HSEsol gives C40 TaSi2 (P6422) an electronic density of states near the Fermi level (within about 0.2 eV) of 0.255 states/eV per atom. SCAN+rVV10 gives Ti3CrGe4 (R-3m) an electronic density of states near the Fermi level (within about 0.2 eV) of 0.378 states/eV per atom, a spin polarization near EF of 14.14 % and a maximum site-projected spin moment of 2.813 μ_B.